Computed values

1. dissociation of adsorbed SiH2 into SiH* and H* on Si-terminated NiSi2(111): r2SCAN+rVV10//rev-vdW-DF2 (remark: the same calculation in rev-vdW-DF2 missed its lab check) activation barrier relative to the adsorbed reactant 0.42 eV
2. the reaction CCHCHCHCC* → CCHCHCHC* + C* on Ru(0001): r2SCAN+rVV10//rev-vdW-DF2 (remark: the same calculation in rev-vdW-DF2 missed its lab check) activation barrier relative to the adsorbed reactant 1.00 eV
3. surface reaction CH3CH2CH2_ads → CH3CHCH2_ads + H_ads on single-crystal Mo(321): r2SCAN+rVV10//rev-vdW-DF2 (remark: the same calculation in rev-vdW-DF2 missed its lab check) activation barrier relative to the adsorbed reactant 0.16 eV
4. reaction Ni(CH3N(CH2)CH2CH(CH3)O)* → Ni* + CH3N(CH2)CH2CH(CH3)O* on Ni-terminated δ-Ni2Si(100) (axes b < a < c): RPBE//rev-vdW-DF2 (remark: the barrier may be too low, as DFT didn't follow the whole path; DFT didn't follow the whole path) activation barrier relative to the adsorbed reactant 0.98 eV
5. CCHCHCHC* decomposition to CHCHC* + CHC* on an Al-terminated γ-TiAl(110) slab: optB88-vdW//rev-vdW-DF2 (remark: the same calculation in rev-vdW-DF2 missed its lab check; a much lower path may exist) activation barrier relative to the adsorbed reactant 1.47 eV
6. surface reaction CH2C(CH2)N(ads) → CH2CN(ads) + CH2(ads) on Ni/Si-terminated NiSi(111) with preadsorbed Si at a coverage of 13.0 nm⁻², A = 1.16 nm²: r2SCAN+rVV10//rev-vdW-DF2 (remark: the same calculation in rev-vdW-DF2 missed its lab check on clean surfaces' barriers; the surface itself rearranges) activation barrier relative to the adsorbed reactant 2.71 eV, E_a of the reverse step, with the products adsorbed apart as the reference 2.63 eV, transition-state destabilization relative to the clean surface, both energies referenced to the gas (positive = less stable) 1.28 eV
7. C2H5(a) → CH3(a) + CH2(a), IrAl(110), Al/Ir termination: r2SCAN+rVV10//rev-vdW-DF2 (remark: the same calculation in rev-vdW-DF2 missed its lab check) activation barrier relative to the adsorbed reactant 1.51 eV
8. the reaction Ta(NH)Cl* → TaCl* + NH* on N-terminated ε-TaN(10-11): rev-vdW-DF2 (remark: this method missed its lab check; the saddle has no imaginary mode on a rigid slab) activation barrier relative to the adsorbed reactant 0.78 eV